First-principles data

## isolated Zn adatom on Pd(111)
transition-state theory on PBEsol results
remark: the same calculation in r2SCAN+rVV10 missed its lab check on barriers; only a scale, as the barrier is under 3 kT
hop frequency per pathway in the easiest direction at 250 °C: 1.3e+11 s⁻¹
hop frequency per pathway in the easiest direction at 400 °C: 2.4e+11 s⁻¹

## isolated Ag adatom on Re(0001)
transition-state theory on RPBE with r2SCAN+rVV10's prefactor results
remark: the same calculation in r2SCAN+rVV10 missed its lab check on barriers
hop frequency per pathway in the easiest direction at 25 °C: 4.1e+10 s⁻¹

## a single Al adatom on monolayer WSe2 under 3% of biaxial tension
transition-state theory on rev-vdW-DF2 with r2SCAN+rVV10's prefactor results
remark: the same calculation in r2SCAN+rVV10 missed its lab check on barriers
hop frequency per pathway in the easiest direction at 25 °C: 1.1e+08 s⁻¹
hop frequency per pathway in the easiest direction at 100 °C: 9.2e+08 s⁻¹
hop frequency per pathway in the easiest direction at 250 °C: 1.1e+10 s⁻¹
hop frequency per pathway in the easiest direction at 400 °C: 4.3e+10 s⁻¹

## single Co adatom on Cu(111) with Sb in a quarter of its top layer
transition-state theory on PBEsol with r2SCAN+rVV10's prefactor results
remark: not checked against measurements; the added element's arrangement is assumed
hop frequency per pathway in the easiest direction at 25 °C: 1.5e+07 s⁻¹
hop frequency per pathway in the easiest direction at 100 °C: 1.7e+08 s⁻¹
hop frequency per pathway in the easiest direction at 250 °C: 2.6e+09 s⁻¹
hop frequency per pathway in the easiest direction at 400 °C: 1.2e+10 s⁻¹

## isolated Sn adatom on Ta(110)
transition-state theory on RPBE with r2SCAN+rVV10's prefactor results
remark: the same calculation in r2SCAN+rVV10 missed its lab check on barriers
hop frequency per pathway in the easiest direction at 25 °C: 5.5e+08 s⁻¹
hop frequency per pathway in the easiest direction at 100 °C: 2.9e+09 s⁻¹
hop frequency per pathway in the easiest direction at 250 °C: 1.9e+10 s⁻¹
hop frequency per pathway in the easiest direction at 400 °C: 5.2e+10 s⁻¹

## adsorbed Pt monomer on Rh(111) stretched biaxially by 3%
transition-state theory on PBEsol results
remark: not checked against measurements; only a scale, as the barrier is under 3 kT
hop frequency per pathway in the easiest direction at 400 °C: 1.4e+11 s⁻¹

## isolated Cu_ad on Ru(0001) with a 1/4 ML N adlayer
transition-state theory on PBEsol results
remark: not checked against measurements; the added element's arrangement is assumed; the prefactor is assumed, and may be tenfold off; only a scale, as the barrier is under 3 kT
hop frequency per pathway in the easiest direction at 400 °C: 8.9e+11 s⁻¹

## isolated Cl adatom on Ni(100)
transition-state theory on r2SCAN+rVV10 with RPBE's prefactor results
remark: this method missed its lab check on barriers
hop frequency per pathway in the easiest direction at 25 °C: 1.3e+07 s⁻¹
hop frequency per pathway in the easiest direction at 100 °C: 1.3e+08 s⁻¹
hop frequency per pathway in the easiest direction at 250 °C: 1.9e+09 s⁻¹
hop frequency per pathway in the easiest direction at 400 °C: 8.4e+09 s⁻¹

## a single B adatom on monolayer h-BN
transition-state theory on rev-vdW-DF2 with r2SCAN+rVV10's prefactor results
remark: the same calculation in r2SCAN+rVV10 missed its lab check on barriers
hop frequency per pathway in the easiest direction at 25 °C: 1.9e+09 s⁻¹
hop frequency per pathway in the easiest direction at 100 °C: 1.1e+10 s⁻¹
hop frequency per pathway in the easiest direction at 250 °C: 8.9e+10 s⁻¹
hop frequency per pathway in the easiest direction at 400 °C: 2.8e+11 s⁻¹

## single Zn adatom on clean Ge(100)-p(2×2) with buckled dimers
transition-state theory on PBEsol with r2SCAN+rVV10's prefactor results
remark: the same calculation in r2SCAN+rVV10 missed its lab check on barriers
hop frequency per pathway in the easiest direction at 25 °C: 2.6e+06 s⁻¹
hop frequency per pathway in the easiest direction at 100 °C: 4.5e+07 s⁻¹
hop frequency per pathway in the easiest direction at 250 °C: 1.2e+09 s⁻¹
hop frequency per pathway in the easiest direction at 400 °C: 6.9e+09 s⁻¹